Relaxed structures from a DFT study of interstitial C near the interface of nitrided SiO2 on the polar faces of 4H-SiC

They can include metastable forms and reference structures, such as a clean host or a free molecule. Learned potentials proposed many of the starting structures, and made any amorphous part.

A periodic cell (C167H6N26O124Si244, charge -2), relaxed in HSE06:
567
Lattice="10.6704 11.089 0 -11.524 11.089 0 -0.4669 -0.38 26.8402" pbc="T T T"
C -3.531 11.79 0.563
C 7.565 11.788 0.566
C 3.292 7.293 0.707
C 0.206 7.945 0.697
C -9.489 13.15 0.734
C 1.61 13.151 0.729
C 2.862 18.373 0.685
C -0.22 19.026 0.671
C -0.963 2.938 0.823
C -4.762 6.516 0.759
C -1.39 14.028 0.824
C -5.185 17.605 0.76
C 1.218 5.06 0.887
N -2.72 8.787 0.912
N 8.374 8.785 0.91
N -5.688 9.566 0.893
N 5.407 9.567 0.897
N -0.549 10.971 0.925
N 10.547 10.968 0.919
C 0.791 16.145 0.886
N -1.846 5.822 1.029
N -8.643 10.25 0.961
N 2.453 10.25 0.968
N -6.513 12.468 0.95
N 4.583 12.466 0.953
N -4.425 14.697 0.997
N 6.672 14.697 0.996
N -7.327 15.375 0.998
N 3.771 15.371 0.999
N -2.277 16.91 1.03
Si -6.072 7.853 1.298
Si 5.03 7.854 1.308
Si -1.048 9.289 1.322
Si -3.99 10.008 1.28
Si 7.106 10.007 1.282
Si -1.79 12.224 1.335
Si 9.307 12.221 1.332
Si 1.567 19.635 1.333
Si -1.475 20.372 1.308
Si 0.77 3.333 1.447
Si 2.949 5.519 1.448
Si -3.05 7.076 1.419
Si 1.994 8.551 1.352
Si -6.955 10.759 1.386
Si 4.141 10.759 1.393
Si -9.943 11.412 1.38
Si 1.155 11.415 1.384
Si -4.838 12.992 1.375
Si 6.258 12.991 1.376
Si -7.76 13.679 1.388
Si 3.337 13.678 1.391
Si 0.343 14.42 1.449
Si 2.521 16.605 1.444
Si -3.477 18.163 1.423
Si -2.318 4.135 1.456
Si -0.159 6.25 1.488
Si -2.745 15.225 1.458
Si -5.678 15.868 1.458
Si 5.418 15.867 1.458
Si -0.587 17.336 1.479
C -6.105 7.774 3.209
C 4.995 7.775 3.217
C 1.993 8.5 3.246
C -0.969 9.242 3.229
C -3.965 10.033 3.202
C 7.13 10.031 3.204
C -1.837 12.225 3.234
C 9.258 12.223 3.23
C 1.566 19.584 3.231
C -1.396 20.325 3.218
C 0.748 3.336 3.309
C -2.264 4.089 3.317
C 2.884 5.568 3.312
C -0.119 6.291 3.335
C -3.119 7.058 3.29
C -6.954 10.736 3.266
C 4.143 10.736 3.273
C -9.944 11.469 3.263
C 1.154 11.472 3.27
C -4.81 12.948 3.26
C 6.285 12.946 3.262
C -7.809 13.683 3.276
C 3.287 13.681 3.281
C 0.322 14.423 3.312
C -2.69 15.178 3.32
C -5.665 15.921 3.319
C 5.43 15.919 3.32
C 2.457 16.654 3.309
C -0.546 17.377 3.329
C -3.545 18.146 3.295
Si 0.301 1.606 3.899
Si 2.455 3.833 3.929
Si -0.549 4.564 3.938
Si -3.54 5.331 3.937
Si 4.585 6.066 3.924
Si 1.592 6.791 3.926
Si -1.408 7.542 3.921
Si -4.399 8.301 3.872
Si 6.7 8.299 3.879
Si -7.389 9.007 3.873
Si 3.71 9.008 3.884
Si 0.724 9.744 3.895
Si -2.257 10.492 3.867
Si 8.84 10.486 3.86
Si -5.246 11.232 3.895
Si 5.851 11.231 3.9
Si -8.236 11.961 3.905
Si 2.861 11.961 3.916
Si -0.125 12.697 3.91
Si -3.113 13.444 3.912
Si 7.981 13.443 3.908
Si -6.095 14.181 3.915
Si 5 14.18 3.919
Si 2.028 14.92 3.935
Si -0.974 15.652 3.942
Si -3.964 16.419 3.943
Si 4.155 17.154 3.921
Si 1.164 17.876 3.921
Si -1.833 18.627 3.92
Si 0.296 20.827 3.881
C 0.299 1.611 5.784
C 2.447 3.84 5.806
C -0.548 4.574 5.811
C -3.54 5.33 5.811
C 4.582 6.068 5.805
C 1.588 6.798 5.81
C -1.409 7.545 5.802
C -4.401 8.288 5.774
C 6.695 8.285 5.781
C -7.387 9.008 5.774
C 3.711 9.008 5.787
C 0.729 9.745 5.79
C -2.258 10.489 5.77
C 8.836 10.482 5.761
C -5.247 11.232 5.788
C 5.848 11.23 5.795
C -8.235 11.967 5.792
C 2.863 11.966 5.805
C -0.125 12.701 5.797
C -3.109 13.444 5.799
C 7.984 13.443 5.795
C -6.091 14.187 5.797
C 5.003 14.185 5.803
C 2.02 14.926 5.813
C -0.973 15.66 5.817
C -3.963 16.415 5.819
C 4.151 17.155 5.803
C 1.161 17.882 5.805
C -1.834 18.627 5.802
C 0.299 20.828 5.773
Si 0.736 3.339 6.416
Si -2.264 4.088 6.415
Si 2.877 5.569 6.425
Si -0.128 6.311 6.42
Si -3.118 7.056 6.426
Si -6.102 7.789 6.42
Si 4.995 7.789 6.431
Si 2.008 8.52 6.438
Si -0.978 9.266 6.426
Si -3.967 10.005 6.414
Si 7.129 10.001 6.418
Si -6.956 10.733 6.415
Si 4.141 10.734 6.431
Si -9.944 11.462 6.401
Si 1.156 11.468 6.426
Si -1.83 12.209 6.421
Si 9.262 12.2 6.402
Si -4.815 12.954 6.427
Si 6.278 12.952 6.431
Si -7.796 13.693 6.418
Si 3.297 13.692 6.434
Si 0.31 14.428 6.436
Si -2.685 15.174 6.431
Si -5.67 15.916 6.434
Si 5.425 15.917 6.431
Si 2.446 16.655 6.433
Si -0.551 17.394 6.429
Si -3.543 18.141 6.433
Si 1.58 19.606 6.425
Si -1.406 20.349 6.419
C -1.409 1.107 8.275
C 0.735 3.342 8.291
C -2.27 4.095 8.281
C -5.247 4.827 8.31
C 2.877 5.57 8.297
C -0.133 6.317 8.29
C -3.114 7.053 8.312
C -6.101 7.785 8.301
C 4.992 7.785 8.316
C -9.093 8.519 8.311
C 2.006 8.521 8.33
C -0.976 9.271 8.314
C -3.968 10.004 8.3
C 7.126 9.999 8.306
C -6.957 10.735 8.303
C 4.138 10.734 8.323
C -9.943 11.459 8.273
C 1.159 11.469 8.305
C -1.829 12.21 8.299
C -4.817 12.959 8.307
C 6.277 12.956 8.314
C -7.792 13.698 8.288
C 3.299 13.696 8.308
C 0.311 14.431 8.31
C -2.689 15.179 8.299
C -5.675 15.915 8.315
C 2.446 16.654 8.306
C -0.556 17.398 8.3
C -3.543 18.139 8.317
C -1.405 20.353 8.304
Si -1.006 2.841 8.868
Si -3.966 3.598 8.941
Si 1.163 5.102 8.892
Si -1.829 5.811 8.936
Si -4.825 6.554 8.944
Si -7.808 7.289 8.949
Si -2.684 8.782 8.944
Si 8.413 8.777 8.947
Si -5.676 9.503 8.942
Si -8.668 10.243 8.947
Si -11.641 10.985 8.939
Si -3.536 11.729 8.942
Si 7.558 11.722 8.942
Si -6.525 12.463 8.938
Si -9.49 13.17 8.887
Si 1.599 13.186 8.94
Si -1.414 13.943 8.923
Si 0.732 16.177 8.932
Si 6.272 6.552 8.952
Si 3.288 7.287 8.965
Si 0.292 8.031 8.961
Si 5.419 9.502 8.959
Si 2.428 10.247 8.976
Si -0.542 10.995 8.959
Si 4.566 12.464 8.959
Si -4.387 14.689 8.95
Si -7.38 15.421 8.951
Si 3.72 15.419 8.957
Si -2.254 16.898 8.952
Si -0.135 19.113 8.958
C -1.013 2.838 10.712
C 1.162 5.114 10.748
C -9.483 13.159 10.742
C -3.955 3.604 10.827
C -1.825 5.808 10.832
C -4.818 6.554 10.831
C -7.811 7.289 10.832
C -2.682 8.789 10.831
C 8.413 8.788 10.832
C -5.682 9.496 10.832
C -8.675 10.243 10.843
C -11.635 10.995 10.837
C -3.538 11.735 10.826
C 7.561 11.728 10.832
C -6.532 12.467 10.823
C 4.561 12.468 10.848
C 1.611 13.178 10.806
C -1.414 13.948 10.781
C -4.383 14.696 10.833
C -7.385 15.423 10.848
C 3.732 15.424 10.846
C 0.736 16.189 10.793
C -2.255 16.9 10.836
C -5.255 17.64 10.838
C -0.148 19.112 10.849
C 3.276 7.277 10.865
C 0.278 8.026 10.864
C 5.411 9.492 10.854
C 2.418 10.241 10.881
C -0.537 11.004 10.855
Si 0.731 3.338 11.14
Si 0.32 14.439 11.333
Si -1.388 1.145 11.441
Si -2.231 4.069 11.437
Si -3.107 7.058 11.434
Si -3.98 10.014 11.447
Si -6.961 10.738 11.446
Si -4.825 12.976 11.443
Si 6.273 12.969 11.446
Si -3.534 18.142 11.44
Si -5.229 4.83 11.477
Si 2.841 5.546 11.489
Si -0.123 6.284 11.491
Si -6.112 7.764 11.481
Si 4.984 7.757 11.501
Si -9.112 8.508 11.466
Si 1.983 8.505 11.495
Si -0.981 9.294 11.484
Si 7.121 10.005 11.463
Si 4.136 10.739 11.477
Si -9.938 11.482 11.505
Si 1.156 11.499 11.549
Si -1.821 12.247 11.46
Si -7.823 13.694 11.456
Si 3.277 13.714 11.509
Si -2.657 15.177 11.492
Si -5.665 15.915 11.477
Si 2.436 16.647 11.471
Si -0.556 17.371 11.525
Si -1.404 20.369 11.485
C 0.731 3.33 12.861
C 0.367 14.416 13.08
C -1.368 1.174 13.336
C -3.095 7.07 13.294
C -9.122 8.506 13.322
C -3.995 10.019 13.325
C 7.109 10.019 13.344
C -6.965 10.726 13.322
C -1.829 12.261 13.332
C -4.846 12.985 13.305
C 6.271 12.982 13.309
C 2.457 16.65 13.336
C -3.539 18.159 13.289
C -2.19 4.057 13.351
C -5.176 4.843 13.383
C 2.811 5.505 13.421
C -0.133 6.257 13.44
C -6.115 7.744 13.392
C 4.96 7.728 13.418
C 1.964 8.485 13.377
C -0.989 9.321 13.389
C 4.129 10.731 13.361
C -7.847 13.703 13.358
C 3.281 13.744 13.407
C -2.64 15.179 13.382
C -5.651 15.925 13.377
C -0.567 17.367 13.428
C -1.418 20.407 13.386
C -9.941 11.499 13.49
C 1.152 11.506 13.52
Si 0.359 1.837 13.884
Si -2.684 2.362 13.922
Si 2.207 3.737 13.873
Si -0.374 4.384 13.888
Si -3.429 5.342 13.913
Si -7.42 8.995 13.9
Si 3.68 8.996 13.93
Si -2.31 10.568 13.935
Si -5.28 11.262 13.921
Si 5.829 11.261 13.944
Si -3.114 13.483 13.942
Si -3.894 16.431 13.911
Si -1.844 18.662 13.949
Si -6.534 5.99 14.028
Si -1.422 7.594 13.954
Si -4.401 8.281 13.953
Si 6.701 8.269 13.969
Si 8.81 10.551 13.958
Si -8.201 11.975 13.985
Si 2.893 12.018 14.018
Si -0.148 12.914 14.01
Si -6.113 14.219 13.977
Si 5.006 14.227 13.989
Si 1.844 15.004 14.032
Si 1.165 17.821 14.017
Si 4.537 5.961 14.052
Si 1.561 6.736 14.078
Si -10.379 9.712 14.079
Si 0.72 9.755 14.07
Si -0.764 15.475 14.145
C 0.733 3.303 15.171
H -4.381 8.273 15.432
H 6.699 8.28 15.447
O -3.128 5.464 15.526
O -7.603 8.982 15.511
C -0.34 14.077 15.46
C 0.728 15.269 15.535
O -3.753 16.607 15.53
O -2.701 2.204 15.562
O 3.483 8.94 15.554
O -2.574 10.727 15.572
O 8.553 10.752 15.588
O -7.91 12.061 15.608
O 3.217 12.064 15.64
O -3.208 13.266 15.574
O 4.509 5.652 15.69
N -1.586 7.782 15.67
N -5.257 11.479 15.666
N 5.879 11.513 15.686
N -6.175 14.181 15.741
O 4.165 16.768 15.667
N 1.359 17.86 15.726
N -2.063 18.836 15.651
N 0.737 9.425 15.817
N 4.972 14.197 15.752
N 0.324 20.427 15.803
N 1.626 6.797 15.86
Si -8.93 8.355 16.243
Si -3.642 11.823 16.173
Si 7.5 11.856 16.183
H 0.72 3.275 16.259
Si 2.127 8.439 16.282
Si -6.49 12.539 16.265
Si 4.634 12.567 16.284
Si -2.105 6.328 16.427
H -0.838 13.852 16.393
Si -2.603 17.378 16.392
O -1.333 16.396 16.522
O -0.737 5.448 16.703
Si -0.614 8.78 16.695
Si -6.549 15.56 16.726
Si 4.589 15.588 16.716
Si -0.921 19.593 16.703
Si 0.343 16.764 16.79
Si 0.608 6.263 17.174
O -0.247 18.376 17.504
O -4.953 5.168 17.691
O 0.024 7.684 17.726
O -5.474 16.244 17.736
O -3.345 17.834 17.736
O -2.868 6.772 17.752
O -8.403 8.407 17.751
O 2.576 8.428 17.815
O -1.302 9.705 17.829
O -3.656 11.902 17.757
O 7.503 11.961 17.765
O -7.65 14.968 17.82
O -6.638 12.573 17.884
O 4.481 12.602 17.901
O 3.535 15.026 17.854
O -1.553 20.471 17.92
Si -4.211 6.326 18.518
O 0.714 16.433 18.466
Si -4.68 17.415 18.51
O 1.154 5.66 18.606
O -5.137 7.636 18.722
O 5.925 7.653 18.701
Si -7.579 13.614 18.72
Si 3.578 13.673 18.742
O 0.226 0.532 18.842
O -0.173 11.77 18.863
O -9.052 12.977 18.899
O 2.099 13.072 18.971
Si -1.098 10.483 19.223
Si 7.226 11.392 19.237
Si -1.485 21.375 19.227
Si -8.648 8.751 19.278
Si 2.448 8.86 19.347
O -5.11 10.286 19.324
O 5.99 10.334 19.278
Si -3.944 11.414 19.253
O -9.075 10.315 19.356
O 2.035 10.419 19.371
Si -9.833 11.73 19.529
Si 1.284 11.843 19.57
Si 5.512 8.837 19.719
O 8.543 10.602 19.672
Si -5.608 8.79 19.752
O -2.555 10.803 19.767
Si 0.234 17.305 19.771
O -3.64 5.771 19.921
O -4.125 16.865 19.92
O 0.964 18.787 19.898
Si 0.681 6.375 20.022
O -7.194 8.701 19.996
O 3.923 8.783 19.987
O -1.41 17.176 19.984
O -0.952 6.195 20.131
O 1.416 7.839 20.087
O -4.172 12.75 20.128
O 7.101 12.713 20.16
O -6.988 13.805 20.209
O 4.215 13.842 20.216
O -0.397 9.836 20.578
O -0.816 20.83 20.638
Si -2.283 5.476 20.744
Si -2.729 16.54 20.674
O -2.14 3.849 20.842
O -2.652 14.908 20.806
O 6.206 8.49 21.128
O -10.098 11.903 21.136
O -4.926 8.437 21.168
O 1 11.964 21.177
Si -3.13 2.655 21.328
Si -3.662 13.747 21.304
O 0.714 16.727 21.273
O 1.194 5.667 21.397
Si -6.449 13.652 21.718
Si 4.734 13.659 21.724
Si -10.875 10.653 21.843
Si 0.203 10.701 21.834
O -5.035 14.43 21.852
O 6.159 14.42 21.855
O -2.53 6.062 22.223
O -3.463 10.363 22.166
O 7.659 10.413 22.163
O -6.125 12.127 22.18
O 5.05 12.124 22.161
O -2.931 17.142 22.163
O -2.414 1.831 22.53
Si -4.486 9.175 22.513
Si 6.651 9.201 22.484
O -2.942 12.892 22.485
O -7.568 14.179 22.744
O -0.535 0.063 22.804
O -9.819 9.913 22.822
O 1.249 9.931 22.81
O -1.001 11.176 22.779
O 3.62 14.163 22.762
Si 0.858 16.84 22.866
Si 1.293 5.779 22.999
Si -2.566 11.404 22.998
Si 8.577 11.411 23.024
O -5.738 9.806 23.306
O 5.391 9.801 23.294
O -3.757 8.107 23.433
O 7.393 8.116 23.372
O 1.442 15.433 23.398
Si -3.755 17.65 23.432
O 1.893 17.974 23.404
O 1.838 4.372 23.542
Si -3.366 6.558 23.489
O 2.34 6.915 23.46
Si 4.891 11.307 23.547
Si -6.233 11.31 23.57
O -4.698 5.663 23.689
O -5.102 16.778 23.669
O -0.495 17.147 23.708
O -0.09 6.113 23.755
O -7.781 11.265 23.945
O 3.328 11.28 23.869
Si 3.187 3.655 24.03
Si 2.759 14.741 23.985
Si -9.062 10.334 24.19
Si 2.048 10.358 24.158
O -6.539 7.293 24.639
O -2.912 11.098 24.568
O 8.204 11.094 24.585
O 4.593 7.303 24.668
O 4.216 4.67 24.756
Si -5.823 5.849 24.822
Si 5.312 5.856 24.819
O -2.457 6.506 24.806
Si -8.139 7.476 24.757
Si 3.001 7.518 24.794
O -5.376 11.969 24.798
O 5.727 11.956 24.796
O 3.748 15.762 24.757
O -2.851 17.593 24.751
O -8.575 9.003 24.937
O 2.568 9.049 24.925
O 2.195 13.648 25.041
Si -0.967 6.041 25.111
O 1.114 11.23 25.138
O -8.878 13.628 25.073
Si -1.365 17.118 25.067
O -0.044 2.156 25.236
O -10.005 11.216 25.154
O -0.479 13.235 25.236
O -2.811 2.357 25.373
O -3.238 13.449 25.37
O -1.103 4.462 25.49
Si 7.186 11.947 25.529
Si -3.915 11.953 25.525
O -1.525 15.55 25.49
Si 1.435 1.651 25.698
Si 1.008 12.749 25.689
Si -1.352 2.905 25.847
Si -1.78 13.996 25.847
O 2.558 6.716 26.141
O -0.302 7.138 26.143
O 2.123 17.764 26.123
O -0.72 18.217 26.116
O -5.018 5.876 26.216
O -5.417 16.963 26.218
H 0.792 4.685 26.639
H 0.365 15.768 26.638
